fluorinated (-111) surface of monoclinic HfO2 with 18.3 fluorine atoms per square nanometer, one impact of a neutral 35 eV Ar atom, incident along the normal, aimed at a point 0.1 Å from the highest atom, which is F, on a line that passes 0.08 Å from F 1.8 Å above the top and 0.69 Å from Hf at the top, slab at 0 K by r2SCAN molecular dynamics (remark: the total energy wasn't well conserved; one trajectory, not a mean) -> maximum recoil energy Er,max of O slab atoms 1.15 eV, maximum recoil energy Er,max of Hf slab atoms 7.36 eV, maximum recoil energy Er,max of F slab atoms 19.51 eV